Compound & Case & Functional & Remark & Initial-state chemical shift of the O 1s binding energy from its mean in the defect-free film [eV] & O 1s BE shift (initial state only, same atom, defective minus pristine) [eV] \\
\hline
am-InGaZnO$_4$ & O atom (bonded to 1 In, 2 Ga and 1 Zn; 2.65 Å from the defect) at an O vacancy (charge 0; the missing O was bonded to 3 In and 1 Zn; nearest metals Zn at 1.6 Å, In at 2.0 Å, In at 2.3 Å, In at 2.5 Å and Zn at 3.0 Å) & DFT (r2SCAN) & not checked against measurements; a learned potential made the glass; with the core hole its sign may differ & 0.52 & 0.07 \\